First-principles data

## amorphous Al2O3 with 7.2 OH per nm², N atom (bonded to C and W; accepting an H bond from O) of intact adsorbed W(NtBu)2(NMe2)2, coverage 0.45 per nm²
r2SCAN ΔSCF on r2SCAN+rVV10 geometries results
remark: its lab check passed, but had no case like this; one small patch, and a learned potential made the glass; the surface is metastable, as it has a lower form; at best metastable, as a reacted form is lower
core-level N 1s binding energy (from the vacuum level of the adsorbate-free surface, calibrated to one measured line): 402.29 eV

## Si(100)-2×1 with each dimer capped by one NH2 and one H and all NH2 aligned along one side of the row, etch step (*Si)2(*SiH)Si(NH2) + HBr(g) → (*Si)2(*SiH)SiBr + NH3(g) (HBr replacing NH2), cell area 1.18 nm²
r2SCAN+rVV10 results
remark: the saddle covers only a later part of the step
zero-point correction to the activation barrier (from the adsorbed state): -0.04 eV
zero-point correction to the transition-state energy (relative to the separated reactants): 0.16 eV

## ordered Mg0.125Zn0.875Se (space group F-43m), interstitial As atom (As_i), alloy with an ordered atomic arrangement
DD-RSH-CAM results
remark: a lower state may be missing; a charge may not be stable; this method missed its lab check on levels
zero phonon line (hole capture at charge 0): 1.89 eV
relaxation energy (hole capture at charge 0): 1.07 eV
emission peak if radiative (hole capture at charge 0): 0.82 eV
emission width at 300 K (hole capture at charge 0): 0.56 eV

## aqueous oxidation of the Si-Sb bond of SiF3-SbH2 (a cluster model of antimony-doped silicon) by HO2⁻, multistep oxidation in 1 M etchant with 3 extra explicit solvent waters
ωB97M-V/SMD//B3LYP-D4 results
remark: this method missed its lab check; no saddle was found, so a constrained structure stands in for it
Gibbs energy of the first transition state relative to the separated reactants (Si-O forms, 25 °C): 19.1 kJ/mol

## ZnO (wurtzite), Li content 4.17% and Sc content 4.17% of cation sites, zero pressure, single Zn44Li2Sc2O48 SQS realization, uniform (no nucleation or domain walls) switching through the layered hexagonal structure
HSE06 on r2SCAN+rVV10 geometries results
calculated band gap (at the transition state): 2.75 eV

## silicon carbide (SiC) (space group P63mc), Cu_Si at the C core of the vacancy-type Frank partial, 4H polytype, b = 1/4[0001], ξ along ⟨11-20⟩, faulted (0001) plane, lowest-energy core among those searched, 12.3 Å line length per defect
r2SCAN results
remark: this method missed its lab check in Si; the clean core has a lower form, which was corrected for; the core shifts or is rebuilt, so it depends on the defects' spacing
binding energy to the dislocation (positive if they attract, Fermi level 0.57 eV above the valence band): 3.53 eV
binding energy to the dislocation (positive if they attract, Fermi level 1.74 eV above the valence band): 2.77 eV

## aluminum nitride (AlN), Cl on the N site (Cl_N), overall spin moment 0 μB when the defect charge is 0, 1 μB when it is -1
HISS + one-dimensional multiphonon theory with HSE06 coupling results
remark: such values missed their lab check badly, and real capture can be far faster
direct multiphonon capture cross-section at 300 K (electron capture at charge 0): 2.8e-18 cm²

## a Si dangling bond (backed by three Si) near the interface of HfSiO4 on Si(001), 0.5 Å into the Si from interface 2, the lower (001) face of Si against HfSiO4, total charge 0, reaction: Si• + H2O → Si-OH + H
r2SCAN results
remark: one path at one site in one model; the released atom ends up bonded, not free; an end point may not be fully relaxed; the path dips below its start; not checked against measurements
energy of the initial state relative to the neutral dangling bond alone and H2O in the gas: -0.22 eV

## the reaction SiCl3I* → SiCl2I* + Cl* on Ni/Si-terminated NiSi(010) (axes b < a < c)
harmonic transition-state theory on RPBE//rev-vdW-DF2 results
remark: only an estimate, as no saddle converged
log10 of the backward rate constant in s⁻¹ (300 °C, per site at unit coverages): 0.9
log10 of the reaction probability per collision from the gas (300 °C): -9.7

## amorphous In-Zn mixed oxide with a molar In-to-Zn ratio of 1:2, In atom (bonded to 6 O at 2.13 to 2.23 Å), quenched, defect-free, sample ID 7
HSE06 on r2SCAN geometries results
remark: such values missed their lab check, which had only other elements; a learned potential made the glass
quadrupole coupling C_Q of ¹¹⁵In: 86 MHz

## Hf0.5Zr0.5O2:Ba (Pca2₁, 3.12% cation-site substitution, 1.56% of O sites vacant for charge balance), ε = +2% (biaxial), (001) film, Zr16Hf15BaO63 SQS supercell, uniform P reversal, oxygen moving across the cation planes via a Pbcm structure
r2SCAN+rVV10 results
remark: this method missed its lab check; real films switch at far lower fields
intrinsic coercive field from the path's steepest slope (forward): 15.6 MV/cm
intrinsic coercive field from the path's steepest slope (backward): 15.5 MV/cm

## 2H-stacked WS2 (P63/mmc) in which osmium substitutes for 4.17% of the tungsten atoms (impurity density 7.7×10²⁰ cm⁻³), bulk vdW solid, neutral dopant array, undoped-host lattice parameters from r2SCAN+rVV10, site point group mm2, SOC off
r2SCAN on r2SCAN+rVV10 geometries results
remark: not checked against measurements
shift on doping of the lowest level into which the conduction band edge splits: -0.229 eV
spectral weight of the lowest level into which the conduction band edge splits: 15 %
shift on doping of the second-lowest level into which the conduction band edge splits: -0.159 eV
spectral weight of the second-lowest level into which the conduction band edge splits: 12 %
shift on doping of the third-lowest level into which the conduction band edge splits: -0.027 eV
spectral weight of the third-lowest level into which the conduction band edge splits: 36 %

## reaction Ti(N(CH3)2)4(g) + 1/2 Si2H6(g) → TiSi(s) + 4 CH3NCH2(g) + 7/2 H2(g)
ωB97M-V with measured sublimation enthalpies and rev-vdW-DF2's formation energy of the solid results
remark: this method missed its lab check
reaction enthalpy at 298 K: 3.54 eV

## (101) surface of α-cristobalite SiO2 bearing 2.4 trimethylsiloxy and 2.4 OH groups per nm², etch step (*O)Si(CH3)3 + HF(g) + H2O(g) → (*O)SiF(CH3)2 + CH4(g) + H2O(g) (HF replacing CH3, with H2O as the proton's relay), 1.63 nm² supercell
transition-state theory on rev-vdW-DF2//r2SCAN+rVV10 results
remark: r2SCAN+rVV10 missed its lab check on barriers; a higher saddle may lie on the way
log10 of the rate constant of crossing the barrier in s⁻¹ (from the adsorbed state, 25 °C): -28.2
log10 of the rate constant of crossing the barrier in s⁻¹ (from the adsorbed state, 250 °C): -11.0
log10 of the rate constant of crossing the barrier in s⁻¹ (from the adsorbed state, 600 °C): -1.7

## monoclinic hafnium dioxide, N–Mg defect pair (N_O–Mg_Hf), charge 0, spin 1/2, on the O site with 3 Hf at a mean 2.08 Å, about C1 symmetry, nucleus: N with 1 O at 1.37 Å, 2 Hf at 2.21 to 2.24 Å and 1 Mg at 2.37 Å, part of the defect and with the most spin
r2SCAN on HSE06 geometries results
quadrupole coupling eQVzz/h of ¹⁴N: -6.68 MHz
net spin on the atom (in its Voronoi cell): 0.696 electrons

## ordered Hf0.5Zr0.5O2 (space group Pc), Mg–C defect pair (Mg_Hf–C_O), polar orthorhombic phase, alternating Hf and Zr (001) planes, -1 charge state, 3-fold coordinated O site, C1 symmetry
RPBE at r2SCAN's lattice results
bond length C-O (at the defect): 1.409 Å